DFT results

compound & method & calculated electronic band gap [eV] & experiment \\
\hline
GaN (gallium nitride) & GW (G0W0@PBE) & 2.75 & band gap = 3.36 eV (300 K, direct) \\